compound & space group & case & theory & remark & result \\
\hline
ZnMg2O3 & P-3m1 & - & SCAN & - & theoretical band gap 3.8 eV \\
BSb & - & (110) thin film, about 8 Å thick, with N for the outermost Sb & GGA-PBE & - & electron affinity 5.4 eV \\
ScIn2GaO6 & R3 & neutral Sc vacancy, 40-atom cell, from the pure elements & GGA-PBE & - & formation energy 13.1 eV \\
NiFeLi2O4 & I-4m2 & - & PET-OMat-S (machine-learned potential) & - & bulk modulus 117 GPa \\
Cu7InO4 & C2/m & neutral Cu self-interstitial, 24-atom cell & LDA & - & theoretical gap between filled and empty levels 0.000 eV \\
ZnCdO2 & P3m1 & - & HSE06+D4 & - & theoretical band gap 1.5 eV \\
NiTiY2O6 & P21/c & - & r2SCAN+rVV10 & doubtful & hole mass (harmonic mean over directions) 1.200 m_e \\
MgSn2O3 & P21/m & (010) surface, 8.0 Å film & GGA-PBE & - & surface energy 0.5 J/m2 \\